First-principles data

Compound & System & Method & Remark & Isotropic 14N hyperfine parameter at the most spin-polarized atom in charge state +5 [MHz] \\
\hline
V_O+NH near the interface of amorphous Al2O3 on amorphous InGaZnO4 & in the amorphous InGaZnO4, 6.4 Å away from interface 1 & HSE & one site in one model; the passivant doesn't stay bonded at the defect; its depth differs with its charge; this method missed its lab check & 10.3 \\